DD-r²SCAN gives a Be–Fe defect pair (Be_i–Fe_Ga) in GaN (gallium mononitride) (minimum-energy configuration at every charge state) (remark: not checked against measurements) a (2+/1+) thermodynamic transition level above the valence band edge of 1.51 eV, a dε(+2/+1)/dP, referenced to the VBM of -4 meV/GPa and a d(EC − ET)/dp, +2/+1 level of 42 meV/GPa.

RPBE on r²SCAN geometries predicts that a Zr atom occupying a Ru lattice site in tetragonal Ru2Al3 (I4/mmm, no. 139) (chemical potentials bounded by the elemental phases or spontaneous vacancy formation, competing compounds not considered) (remark: not checked against measurements) has a Zr impurity formation energy in the Ru-rich limit, referenced to bulk Zr of 1.43 eV and a Zr impurity formation energy in the Al-rich limit, referenced to bulk Zr of -0.25 eV.

RPBE on r²SCAN+rVV10 geometries gives a shorted capacitor of polar (Pca21) ZrO2 (001) between W(110) electrodes (8 cation planes thick, bcc W strained to fit the film, abrupt single-domain model, polarization counted from cubic fluorite, with 1/2 O added and 1/2 H added for each outermost cation at its top interface, polarized toward the top interface) (remark: the same calculation in HSE06 missed its lab check) an electron Schottky barrier height with polarization pointing away from the interface of 1.35 eV, a Schottky barrier for electrons ΦBn (P toward the contact) of 1.16 eV, a hole SBH at the interface on the tail side of the polarization vector of 2.61 eV and a depth of the valence-band maximum below the electrode Fermi level (P toward the interface) of 2.80 eV.

r²SCAN+rVV10 predicts that antimony cluster (n = 5) on a bare GaAs(110) substrate (unreacted with the surface) (remark: this method missed its lab check; the flat form isn't level) has an energy of the non-flat (heaped or upright) geometry referenced to the flat-lying geometry of -0.12 eV.

r2SCAN predicts that Sn at the Rh/TaN coincidence phase boundary, (111) plane of Rh against the Ta-terminated (0001) plane of WC-type TaN (1.00 nm² of interface per solute atom, surface cell ratio 16:13, relative rotation 13.9°, residual TaN strain 1.5% / 1.5%) (remark: not checked against measurements; an idealized interface, with no sites tried inside the TaN; the host has moments that may be an artifact; the conductor would break within itself first) has a fracture-surface segregation energy of a solute from a substitutional site in bulk Rh to the TaN fracture surface, negative if bound of -0.52 eV.

G0W0@ωB97X-D3(BJ)//ωB97X-D3(BJ) predicts that gaseous MnO2Cl (name: chlorodioxomanganese) (remark: not checked against measurements; a ground state's spin is unsure) has an electron binding energy of occupied level 7, numbered downward from the highest with degenerate levels taken together of 13.1 eV, an electron binding energy of occupied level 8, numbered downward from the highest with degenerate levels taken together of 13.1 eV, an electron binding energy of occupied level 9, numbered downward from the highest with degenerate levels taken together of 13.4 eV, an electron binding energy of occupied level 10, numbered downward from the highest with degenerate levels taken together of 13.4 eV, an electron binding energy of occupied level 11, numbered downward from the highest with degenerate levels taken together of 13.8 eV and an electron binding energy of occupied level 12, numbered downward from the highest with degenerate levels taken together of 14.4 eV.

ωB97M-V//ωB97X-D3(BJ) predicts that the gas-phase ion-pair formation e⁻ + La(NMe2)2(OH) → La(NMe2)(OH)⁺ + NMe2⁻ + e⁻ (remark: not checked against measurements) has a 0 K thermochemical threshold energy of 7.57 eV.

TASK gives interstitial O near the SiO2/Si0.75Ge0.25(001) interface, with the Si0.75Ge0.25 strained to Si (1.0 Å into the Si0.75Ge0.25 from interface 2, bonded to 2 Si at charge 0) (remark: one site in one model; shallow levels aren't counted) a charge state stable throughout the band gap of Si0.75Ge0.25 of 0.00 e.